| Compound | System | Method | Remark | ΔE_rxn (species adsorbed separately) [eV] |
|---|---|---|---|---|
| elementary step SiH3SiHSiH3* + * → SiH3SiH* + SiH3* on Si-terminated Mo5Si3(110) | - | r2SCAN+rVV10//rev-vdW-DF2 | not checked against measurements | -1.16 |
| formation of 2 CH2* from C2H4* on the Si termination of HfSi(210) (cell axes ordered b < c < a) | - | rev-vdW-DF2 | not checked against measurements | -0.40 |
| dissociation step *CCHCHCHCC → *CCHCHCHC + *C on the (100) facet of Rh | - | optB88-vdW//rev-vdW-DF2 | not checked against measurements | -0.44 |
| reaction Ni(tmeda)(CH3)Cl* → Ni(tmeda)Cl* + CH3* on Al-terminated NiAl(100) | tmeda: tetramethylethylenediamine | optB88-vdW//rev-vdW-DF2 | this method puts whole depositions too far uphill; a bond is so stretched that an adsorbate may be little more than its pieces | -1.34 |